RPBE at r2SCAN's lattice predicts that C on Si's site next to Te on Si's site in diamond cubic Si (Fd-3m) (charge +1, C3v symmetry, local vibrational mode: the only one, 2-fold degenerate) has a harmonic mode frequency ω (64-site supercell, Brillouin zone sampled at one point) of 713 cm⁻¹.
r2SCAN-D4/SMD//B3LYP-D4 with no outer waters and a literature proton hydration energy gives the aqueous half-reaction [Cu(C2H4NO2)2(H2O)] + e⁻ ⇌ [Cu(C2H4NO2)2]⁻ + H2O (ligand, in any protonation state: glycinate) (remark: the same calculation in ωB97M-V/SMD missed its lab check; the method's mean absolute error on like measurements is 0.26 V) a standard reduction potential E° versus the standard hydrogen electrode of -0.63 V.
GGA-PBEsol gives an isolated Cr adatom on Mo(110) (remark: the same calculation in r2SCAN+rVV10 missed its lab check on barriers; functionals disagree on its spin) an adatom migration barrier for hopping in the most favourable direction of 0.393 eV.
scalar-relativistic PBE0 predicts that a free pair of neutral oxygen and zirconium atoms (lowest-energy spin-unrestricted solution found) (remark: unlike r2SCAN's) has a number of spin-up minus spin-down electrons with the atoms 0.7 Å apart of 2, a number of spin-up minus spin-down electrons with the atoms 0.8 Å apart of 2 and a number of spin-up minus spin-down electrons with the atoms 1.5 Å apart of 0.00.